Calculated properties

## V2Ga (space group I4/mmm), using the V2Al cell parameters
r²SCAN results
resistivity times mean free path, ρλ (along c): 45.02 10⁻¹⁶ Ω m²